{"compound": "amorphous Ga-Zn-O with Ga:Zn = 1:2", "system": "O atom (bonded to 4 Zn; 3.61 Å from the defect) at interstitial H (charge -1; as H on metal; nearest metals Ga at 1.5 Å, Zn at 2.2 Å, Zn at 2.3 Å, Zn at 2.9 Å and Zn at 3.4 Å)", "method": "r²SCAN", "remark": "not checked against measurements; a learned potential made the glass; usually not the lowest form at this charge; without the cell's charged background, about 0.2 eV higher per unit of positive charge; with the core hole its sign may differ", "initial-state O 1s binding-energy shift (relative to its element's mean in the defect-free film) [eV]": 0.45, "initial-state O 1s binding-energy shift (relative to the same atom without the defect) [eV]": 0.46}